First-principles data

HSE06-D3//r2SCAN+rVV10 predicts that Si(100)-(2×1) with one Cl on each dimer atom and adsorbed AlCl3 (molecularly adsorbed at 0.85 per nm²) (remark: not checked against measurements) has an E_ad referenced to 0.5 Al2Cl6 of 0.15 eV.